Simulation summary

Calculations on SrSeO4 (space group F-43m) with PBEsol (remark: doubtful) yield an orientationally averaged effective hole mass (harmonic average) of 1.828 m0.
Calculations on M'-LuTaO4 (space group P2/c) (biaxially strained by +2% in the (001) plane) with PBE yield an orientationally averaged effective hole mass (harmonic average) of 2.866 m0.